At the r2SCAN level, Cl substituting for Ti at the metastable form of the coincidence interface of C54 TiSi2(001) with N-terminated TiN(111) (most stable site, one solute atom per 1.38 nm², matched at 7:19 surface cells, rotated by 4.2°, TiN strained by -3.1% and -3.6%, with a the shortest axis and c the longest) (remark: an idealized interface, with no sites tried inside the TiN; the clean interface may be only metastable) shows a minimum Cl-Ti distance from the solute of 2.35 Å, a minimum Cl-Si distance from the solute of 2.63 Å, a minimum Cl-N distance from the solute of 2.89 Å, a Bader partial charge of the Cl impurity atom of -0.74 e and a Voronoi cell volume of the Cl solute of 18.1 Å3.
At the r2SCAN level, Cl in place of an interfacial Ru atom in the RuAl(110)/Ti(0001) coincidence cell (most stable site, one solute atom per 1.26 nm², matched at 10:18 surface cells, rotated by 5.3°, Ti strained by -2.2% and -4.2%) (remark: an idealized interface, with no sites tried inside the Ti; a lower structure may exist; a lower, rearranged form isn't counted) shows a minimum Cl-Ti distance from the solute of 2.35 Å, a minimum Cl-Ru distance from the solute of 2.46 Å, a minimum Cl-Al distance from the solute of 2.61 Å, a Hirshfeld spin moment of the Cl solute of 0.00 Bohr magnetons and a Voronoi cell volume of the Cl solute of 15.2 Å3.